DFT results

1. Ac2O3 (space group #164), under 4 GPa pressure: DFT-PBEsol (remark: without LO-TO splitting) highest-frequency Γ mode without LO–TO splitting 427 cm^-1
2. Ti3Mo3PtAl (space group #146): DFT-r2SCAN lattice parameter a 7.060 Å, length of lattice vector c 8.656 Å, ρ_calc 8.713 g/cm3, average nearest-neighbor distance ⟨d_NN⟩ 2.550 Å
3. InGaSe3 (space group Cc): DFT-PBEsol conduction-band effective mass 0.11 m_e
4. delafossite CuAlO2 (space group #166): SOGGA formation energy per atom -2.08 eV/atom
5. Cs2P2SO5 (space group #44): DFT-r2SCAN (remark: without LO-TO splitting) highest-frequency Γ mode without LO–TO splitting 1255 cm^-1
6. PtNi2Si (space group #140): SCAN (remark: doubtful: it includes the strain energy of another functional's geometry) formation energy per atom -0.58 eV/atom
7. BaAgN2 (space group #123): PBEsol+D3(BJ) mean atomic volume 16.1 Å3/atom
8. Ba2CaB2SeS5 (space group #8): DFT-r2SCAN conduction-band effective mass 0.91 m_e